DFT results

Task: estimate the optB88-vdW result for 1T-PtS2 in P-3m1 (+3% biaxial strain in the (10-10) plane).
Answer: strain energy per atom 11.37 meV atom⁻¹ and mean biaxial stress (tension positive) 3.058 GPa

Task: estimate the HLE16 result for YCaAsS in R3m, #160.
Answer: effective mass of electrons 0.43 m_e

Task: estimate the DFT-r2SCAN result for YAl3 in Pm-3m, #221 (fixed Mg3Y cell).
Answer: density of states within about 0.2 eV of the Fermi energy 0.526 states/eV per atom, direction-averaged Drude plasma frequency 5.924 eV and orientationally averaged ρλ figure of merit 11.69 10⁻¹⁶ Ω m²

Task: estimate the optB88-vdW result for ZrSeTe in C2/m, #12.
Answer: density of states within about 0.2 eV of the Fermi energy 0.144 states/eV per atom

Task: estimate the MACE-MPA-0 (machine-learned potential) result for In2BaTeSe3 in C2, #5.
Answer: E_form -1.0 eV/atom

Task: estimate the PET-OMat-S (machine-learned potential) result for Ti4TaIr3 in I4/mmm (remark: without LO-TO splitting).
Answer: highest-frequency Γ mode without LO–TO splitting 320 1/cm

Task: estimate the SevenNet-0 (machine-learned potential) result for Ga2Fe in Fddd, #70.
Answer: compression modulus 118 GPa

Task: estimate the DFT-PBEsol result for Hf2TiMoN4 in P2/m.
Answer: E_form -1.5 eV/atom

Q: What does Stillinger-Weber (force field) give for ZnCd6Se7 in R3m, #160?
A: The compression modulus is 55 GPa.

Task: estimate the DFT-r2SCAN result for ZnCa3O4 in Pm-3m, #221 (remark: doubtful: it includes the strain energy of another functional's geometry).
Answer: alloy formation enthalpy from the Fm-3m parent compounds CaO and ZnO 77.34 meV atom⁻¹

Task: estimate the PET-OMAD-S (machine-learned potential) result for Ti8Al2BiSb in P-1.
Answer: E_form -0.3 eV/atom

Q: What does DFT-PBEsol give for PdAg2F3Br in Amm2, #38?
A: The effective mass of electrons is 0.80 m_e.